Crystal, Space group, Functional, Formation energy per atom [eV per atom]
monoclinic MgCu2SiSSe3, Cm, SCAN+rVV10, -0.67